crystal; symmetry; case; theory; electron affinity χ [eV]
monoclinic C9H10AgNO3; P2_1; (001) face, 2 H termination above O, from the bulk band edges; r2SCAN+rVV10; 1.8
orthorhombic RuSbAs; Pmn2_1; (011) face, As termination above As and Ru, from the bulk band edges; r²SCAN; 4.8